Compound, Symmetry, Method, Shear modulus [GPa], Young's modulus [GPa]
ordered SnTe0.5Se0.5, R-3m, r²SCAN, 30.9, 76
Co2Gd3Ge4, C2/m, r²SCAN, 58, 145
ScSbTe3, R3m, r²SCAN+rVV10, 21, 53
FeMn3S6, R-3, r²SCAN, 37, 90
Ga4As3N, P-43m, r²SCAN, 52, 130
MgTeF6, R-3, r²SCAN, 23, 48
VLiK2O4, C2/m, r²SCAN, 15, 40
FeRaO3, P4/mbm, r²SCAN, 71.2, 174